Computed values

polar orthorhombic Hf0.5Zr0.5O2 (space group Pca2_1) with 6.25% of the cations replaced by Y and 3.12% by W, zero external stress, one special quasi-random Zr15Hf14Y2WO64 cell, domain-wall-free switching with interchange of the spacer and polar layers by HSE06 on r2SCAN+rVV10 geometries => calculated energy gap (at the transition state) 4.29 eV
oxygen at the coincidence-lattice interface of iridium (111) with the nitrogen-terminated (111) face of TiN, 1 solute per 1.02 nm², 16:13 surface unit cell match, twist angle 13.9°, TiN strain 0.8% and 0.8% by RPBE (remark: not checked against measurements; an idealized interface, with no sites tried inside the TiN) => solute segregation energy to the lowest-energy site from a substitutional site in bulk Ir (negative if bound) -2.36 eV
amorphous In-Ga-Zn oxide (In:Ga:Zn = 5:1:6), O atom (neighbours Ga at 1.91 Å (which has 3 O), In at 2.10 Å (5 O), In at 2.20 Å (5 O); 3.1 Å from the defect) at an O vacancy with one H 2.0 Å away (charge -1; as H on metal; the missing O was bonded to 1 In, 1 Ga and 1 Zn; the metals nearest to the vacant site are Zn at 1.6 Å, Ga at 1.7 Å, In at 2.3 Å, Zn at 3.4 Å and In at 3.4 Å) by HSE06 on r2SCAN geometries (remark: such values missed their lab check; a learned potential made the glass; it may ionize in a larger cell; metals trap two of the electrons, and in HSE06 such forms are almost never as stable as charge +1) => ¹⁷O quadrupole coupling C_Q (eQV_zz/h) -4.07 MHz, asymmetry ηQ of the quadrupole coupling tensor 0.84
wurtzite GaN in P63mc, F on N's site next to Zn on Ga's site, charge 0, spin 1/2, about C1 symmetry, nucleus: N with 4 Ga at 1.94 to 1.96 Å, 1.96 Å from the atom with the most spin, the lower in isotropic coupling's size of 2 such by HSE (remark: this charge is never the stable one) => isotropic part of the nitrogen-14 hyperfine tensor 26.1 MHz, ¹⁴N dipolar HFCC A_dip (A∥ = A_iso + 2A_dip) 2.60 MHz, ¹⁴N nuclear quadrupole coupling constant -0.19 MHz, asymmetry of the EFG tensor 0.24, atomic spin population (Voronoi partitioning) 0.059 electrons, Ns↑ − Ns↓ in the atom's PAW sphere 0.009 electrons
hydroxylated wurtzite ZnO(0001) (5.6 bridging OH/nm²), surface Zn atom (bonded to 3 O, and to O of the adsorbate; 1.5 Å below the adsorbate-free surface's top heavy atom) beside the adsorbed product of the step O-ZnMe* + H2O → O-Zn(OH)* + CH4 (earlier: ZnMe2 binds at O-H and loses Me as CH4), adsorption density 0.92 nm⁻² by PBEsol ΔSCF on r2SCAN+rVV10 geometries (remark: its lab check passed, but had no case like this; the slab has an unscreened polarization field; the slab's own field lowers the top's lines by roughly 0.2 eV against the substrate's; its calibration, in a metal, may not carry over; the product may have lower forms) => BE(Zn 2p3/2) relative to E_vac of the surface prior to adsorption (single-line experimental calibration) 1024.10 eV
GaSe-prototype InS (one layer) over a polar α-In2Se3-prototype Ga2Se3 monolayer, (1×1)/(1×1) cell, polar layer strained to fit, dipole directed at the GaSe-type InS on the fourfold-metal side by optB86b-vdW (remark: not checked against measurements) => E_VBM − E_vac (top side) -5.263 eV, CBM vs. vacuum (top surface) -4.822 eV
In2O3 (Ia-3) with Ce on 3.12% of the In sites (9.5×10²⁰ cm⁻³), periodic array of neutral dopants, site beside 6 O, at the undoped r2SCAN lattice, site symmetry 2, no spin-orbit coupling by LAK on r2SCAN geometries (remark: not checked against measurements; another form is close in energy, and other methods may prefer it; dopant states pin the Fermi level, so the carrier count is an estimate) => Ce contribution to the conduction band minimum 0.4 %, CBM exchange splitting ΔEex (minority − majority) 0.001 eV
interstitial Ga in amorphous Al3O3N, total charge +1, sample mean over the set of cells by r²SCAN (remark: a learned potential made the glass) => Ga Bader charge, initial configuration of migration 0.65 e, M_tot at the migration IS 0.0 μB, nearest-neighbour distance of Ga in the initial state of migration 1.97 Å, host strain energy at the start of the migration path 3.18 eV
ordered Ga0.75Al0.25P in P-43m, Ag_Ga defect, ordered compound, μi set to the pure elements by HSE (remark: not checked against measurements) => defect formation energy E^f for a mid-gap Fermi level 2.60 eV, equilibrium charge state for a mid-gap Fermi level -2 e, energy of formation for net charge +1 with the electron chemical potential at the VBM 3.27 eV, energy of formation for net charge 0 with the electron chemical potential at the VBM 3.31 eV, energy of formation for net charge -1 with the electron chemical potential at the VBM 3.88 eV, energy of formation for net charge -2 with the electron chemical potential at the VBM 4.89 eV
a free-standing (101) film of 8 cation layers cut from polar orthorhombic (Pca21) HfO2, polar axis c, with 3 HF taken up on each face per 36 Å² cell by PBEsol on r2SCAN+rVV10 geometries (remark: not checked against measurements; includes the effect of the field from its faces' net charge; it may have no barrier to the lower form; only metastable) => slab energy in excess of the bulk crystal and free HF at 0 K, divided by the total area of both surfaces -0.580 J/m², energy with respect to the bulk monoclinic (P21/c) phase and isolated HF at 0 K -104.7 meV per cation
single W adatom on the Ta(110) surface alloy with 25 at.% Ru in the outermost layer by r2SCAN+rVV10 (remark: the added element's arrangement is assumed) => shortest distance to an Ru atom at the most stable adsorption site 2.37 Å, height above the topmost atom of the clean surface at the most stable adsorption site 1.32 Å, Bader partial charge at the energetically preferred site -0.47 e, unsigned Hirshfeld spin moment of the adatom in its ground-state adsorption site 0.00 μB
an extra Ni atom in amorphous SiOₓ with x = 1.75, charge -1, Fermi level at mid-gap, mean over cells' lowest sites by PBEsol on r2SCAN geometries (remark: not checked against measurements; the glass is a bond-switching model) => solution energy with respect to elemental bulk Ni 3.40 eV, insertion energy relative to an isolated Ni atom -2.06 eV
Ge–O bond cleavage in Ge(OH)-OGeOH (a cluster model of GeO) by HCl in aqueous solution, 3 more waters included explicitly, 1 mol dm⁻³ etchant with its components already associated, proceeds associatively by ωB97M-V/SMD//B3LYP-D4 (remark: this method missed its lab check; no saddle was found, so a constrained structure stands in for it) => activation free energy from the separated reactants to the first transition state (Ge–O bond formation) at 25 °C 13.0 kJ/mol
Si(100)-(2×1) surface made up of H–Si–Si–OH dimers with all OH groups on one side of the row, band of the bend of SiH bonded to three Si (2 modes per cell) at the reacting site after the step O-H* + O-HfCl3* → (O)2HfCl2* + HCl (earlier: HfCl4 binds at O-H and loses Cl as HCl), lateral cell size 1.2 nm² by GGA-PBEsol (remark: the product may have lower forms) => intensity-weighted band centre (harmonic) 581 1/cm
AlN in the flat-layer P6_3/mmc-type hexagonal structure (planarity imposed), with Zn on 16.7% and Ti on 16.7% of cation sites, Al32Zn8Ti8N48 SQS supercell, one configuration, coherent with wurtzite (0001) at +2% biaxial strain by r2SCAN+rVV10 => effective coordination number of N 3.9, average bond length of N 1.901 Å
anatase-phase TiO2 in which 2 La and 1 W replace Ti atoms in a cell of 16 formula units, minimum-energy configuration among those examined, symmetry P1, at zero applied stress by r2SCAN+rVV10 (remark: not checked against measurements) => calculated energy gap 2.44 eV
decomposition of SiH3N(CH3)2* to N(CH3)2* + SiH3* on Cl-covered Co/Si-terminated CoSi(100) at 8.5 Cl/nm², simulation cell of 1.17 nm² in the surface plane by harmonic transition-state theory on optB88-vdW//rev-vdW-DF2 (remark: the same calculation in rev-vdW-DF2 missed its lab check on clean surfaces' barriers; the surface itself rearranges; the layer rearranges into a higher form than its reference, and a lower one may exist; a lower path, on which other bonds change too, may exist; only an estimate, as no saddle converged; may be too fast, as any rise to the separated fragments isn't counted) => decadic logarithm of the forward rate coefficient in s⁻¹ at 200 °C -33.2, decadic logarithm of the forward rate coefficient in s⁻¹ at 300 °C -25.8, decadic logarithm of the forward rate coefficient in s⁻¹ at 400 °C -20.6, decadic logarithm of the reactive sticking coefficient at 300 °C in the absence of blocking by the layer -37.6
IrAl (CsCl prototype), Σ5 (310)[001] symmetric tilt GB, Mo on Al site, solute concentration at the boundary of 1 atom/0.85 nm² by r²SCAN (remark: not checked against measurements) => solute-induced change in the work of separation per solute atom in the Rice-Wang model, lowest-energy site on either fracture surface (negative = embrittling) 0.60 eV, change in work of separation per area, solute in the most favourable surface site on either side of the fracture 0.11 J/m², solute segregation energy to the free surface of IrAl, substitutional bulk reference, most favourable site on either fracture surface (negative favours segregation) -1.24 eV
the product complex of the gas-phase reaction MoH2Cp2 + Si(NH2)4 → MoH2(NH2)Cp + Si(NH2)3(cyclo[CHCHCHCHCH]), singlet; second reactant: a molecular model of an amino group; surface modeled: silicon nitride by ωB97X-D3(BJ) => Si–C separation for the bond created by the reaction 1.89 Å, Mayer bond order of the Si–C bond formed in the reaction 0.94
amorphous InGaZnO_x (In/Ga/Zn molar ratio 1/3/6), O atom (bonded to 2 In and 2 Zn; 2.92 Å from the defect) at an O vacancy holding two H (charge +2; as one H on metal and a hydroxyl; the missing O was bonded to 3 In and 1 Zn; nearest metals In at 2.2 Å, In at 2.4 Å, Zn at 2.5 Å, In at 3.1 Å and In at 3.2 Å) by HSE06 on r2SCAN geometries (remark: such values missed their lab check; a learned potential made the glass) => ¹⁷O quadrupole coupling C_Q (eQV_zz/h) -2.79 MHz
CdTe (F-43m) with Na on 3.12% of the Cd sites (4.5×10²⁰ cm⁻³), periodic array of neutral dopants, at the undoped r2SCAN+rVV10 lattice, no spin-orbit coupling by r²SCAN (remark: the same calculation in HSE06 missed its lab check) => shift of the absorption onset to higher energy on adding as many holes to the rigid bands of the undoped host 0.247 eV, optical m* (undoped host, RBA, same hole density p) 0.614 m0, unscreened plasma energy of the undoped host in the rigid-band approximation at the same hole concentration 1.01 eV
reaction Ru(EtCp)(dmpd)(g) + 29/3 O3(g) → Ru(s) + 14 CO2(g) + 9 H2(g) + H2O(g), dmpd: 2,4-dimethylpentadienyl by RPBE//rev-vdW-DF2 (remark: this method missed its lab check, putting depositions too far uphill) => electronic contribution to the reaction energy -70.65 eV, free energy of reaction, ΔGr, at 200 °C and a partial pressure of 1 bar for each gas -79.94 eV, free energy of reaction, ΔGr, at 300 °C and a partial pressure of 1 bar for each gas -81.63 eV, free energy of reaction, ΔGr, at 400 °C and a partial pressure of 1 bar for each gas -83.32 eV
amorphous HfO2 between TiN(111) electrodes with 5.2 more O per nm², O atom (bonded to 1 Hf at 2.09 Å and 3 Ti at 2.12 to 2.19 Å; 1.3 Å outside the electrode's outer plane) in a stack by r2SCAN ΔSCF (remark: atoms' shifts narrowly missed their lab check; one small model of the interface; the stack has a lower, rebuilt form; the oxide's binding energies are probably too high) => O 1s XPS peak position in binding energy (EF = 0, calibrated to one measured peak) 531.34 eV
clean Ni(100) surface, etch step CH3Cl(g) → CH3 (on 2 Ni) + Cl (on 4 Ni) (CH3Cl breaking its C-Cl bond), lateral cell area of 0.96 nm² by RPBE//r2SCAN+rVV10 (remark: not checked against measurements) => E_ads of the reactant prior to reaction (more negative = stronger binding) 0.18 eV, energy change from the separated reactants to the product -1.18 eV
Co in P63/mmc, P migration by the interstitial mechanism, ferromagnetic by RPBE (remark: not checked against measurements) => activation barrier for 3D migration neglecting zero-point vibrational energy 0.67 eV, 3D migration energy barrier Em with zero-point correction 0.66 eV
reaction Mo((CH3)3CN)2(N(CH3)2)2* → Mo(CH3C(CH2)(CH3)N)((CH3)3CN)(N(CH3)2)2* + H* on Si-terminated tetragonal MoSi2(112) precovered with 19.4 Mo per nm², simulation cell of 1.65 nm² in the surface plane by RPBE//rev-vdW-DF2 (remark: the clean surface was searched harder than the layer; it binds differently on the clean surface) => change in transition-state energy from the clean surface, with both energies relative to the gas -2.86 eV
Ir in Fm-3m, free-standing 2.15 nm diameter [110] nanowire, 69 atoms per repeat, 300 K, current along the wire by PBEsol on rescaled r2SCAN geometries (remark: not checked against measurements) => ballistic Landauer conductance 69.6 G₀, ballistic conductance normalised to cross-sectional area 1.50 ×10¹⁵ S/m², per-area ballistic conductance ratio (G/A)/(G/A)_bulk 0.736, (σ/τ)/(σ/τ)_bulk at equal constant τ 0.465
luzonite Ga3AlAs4 in P-43m, interstitial Ti, an ordered alloy by DD-RSH-CAM (remark: a lower state may be missing; this method missed its lab check on levels) => ZPL (e⁻ capture at q = +2) 1.11 eV, lattice reorganization energy λ (e⁻ capture, initial q = +2) 0.14 eV, average phonon energy for electron capture in charge state +2 27 meV, HR factor S, lower limit (e⁻ capture, charge state +2) 5.0, classical ΔEb for nonradiative electron capture at charge +2 1.75 eV, Eem (radiative e⁻ capture, initial charge +2) 0.97 eV
amorphous Al2O3 surface with F at an areal density of 7.2 atoms/nm², C atom (bonded to H, 2 C and Pt, and to Al of the surface) of intact adsorbed Pt(MeCp)Me3, adsorption density 0.90 nm⁻² by r2SCAN ΔSCF on r2SCAN+rVV10 geometries (remark: not checked against measurements; one small patch, and a learned potential made the glass; the surface is metastable, as it has a lower form) => core-level C 1s binding-energy shift (relative to C bonded to H, 2 C and Pt in gaseous Pt(MeCp)Me3, 1.43, 1.43 and 2.33 Å from its heavy neighbours) 0.80 eV, initial-state part of the C 1s shift (relative to C bonded to H, 2 C and Pt in gaseous Pt(MeCp)Me3, 1.43, 1.43 and 2.33 Å from its heavy neighbours) 1.56 eV, final-state (screening) part of the C 1s shift (relative to C bonded to H, 2 C and Pt in gaseous Pt(MeCp)Me3, 1.43, 1.43 and 2.33 Å from its heavy neighbours) -0.76 eV
clean Pt(111) surface, C atom (in CH2O; bonded to 2 H and O, and to Pt of the surface) of the adsorbed product of the step OMe* → H2C=O* + H* (earlier: OMe is adsorbed alone), adsorption density 0.94 nm⁻² by PBEsol ΔSCF on r2SCAN+rVV10 geometries (remark: not checked against measurements; the program warned about the relaxation's electronic state; the product may have lower forms) => core-level C 1s binding-energy shift (relative to C bonded to 3 H and O in gaseous MeOH, after adding the adsorbate-free surface's work function) -2.01 eV
anatase TiO2 in I41/amd, Cr on Ti's site, charge +1, spin 1/2, about Cs symmetry, nucleus: O with 3 Ti at 1.92 to 2.00 Å, 4.1 Å from the atom with the most spin, mean of 2 alike by HSE => principal component of A(¹⁷O) with the smallest absolute value 0.17 MHz, oxygen-17 hyperfine interaction tensor eigenvalue with the middle absolute value 0.23 MHz, oxygen-17 hyperfine interaction tensor eigenvalue farthest from zero 1.61 MHz, core-polarization contribution to the ¹⁷O isotropic hyperfine coupling constant -0.51 MHz
substitutional Mo_Ni at the coincidence boundary between NiAl (110) and bcc Ta (110), 1 solute per 0.70 nm², 2:3 surface unit cell match, twist angle 0°, Ta strain 0.1% and 0.1% by r²SCAN (remark: not checked against measurements; an idealized interface, with no sites tried inside the Ta; the conductor would break within itself first) => free surface segregation energy, substitutional bulk NiAl reference, solute at the Ta fracture surface, negative for binding 0.44 eV